Calculated properties

Ge0.5Pt0.5O2 in P4_2/mnm, chemically disordered alloy; r²SCAN (remark: The cell didn't keep the structure that is given, since the atoms of one kind of site moved 0.14 Å together, so its values are those of a distorted form); ΔE_mix 2.1 meV/atom; mixing enthalpy interaction parameter 0.025 eV per shared site; spin magnetisation per atom 0.00 μ_B/atom; ρ 9.11 g cm⁻³; volume expansion relative to Vegard's rule -0.1 %
Nb0.5V0.5Al3 in I4/mmm, chemically disordered alloy; r²SCAN; ΔE_mix 7.6 meV/atom; mixing enthalpy interaction parameter 0.122 eV per shared site; ρ 4.20 g cm⁻³; volume expansion relative to Vegard's rule 0.2 %
Zr0.5Sc0.5Ge2 in Cmcm, chemically disordered alloy; r²SCAN; ΔE_mix -10.6 meV/atom; mixing enthalpy interaction parameter -0.127 eV per shared site; ρ 6.46 g cm⁻³; volume expansion relative to Vegard's rule -0.2 %
CdSe0.25Te0.75 in P6_3mc, chemically disordered alloy; r2SCAN+rVV10; ΔE_mix 7.9 meV/atom; mixing enthalpy interaction parameter 0.085 eV per shared site; ρ 5.74 g cm⁻³; volume expansion relative to Vegard's rule -0.2 %